With HSE12, we obtain for the (11-20) surface of In2CoNiSb2 (R3m, no. 160) (4.3 Å thick) a WF of 4.36 eV.